| Crystal | Space group | Method | Result |
|---|---|---|---|
| TiZnSn6 | Pbcm | r2SCAN | magnetic moment 0.00 μB/atom |
| BeGe2P2 | I41/amd | r2SCAN+rVV10 | enthalpy of formation -0.23 eV atom⁻¹ |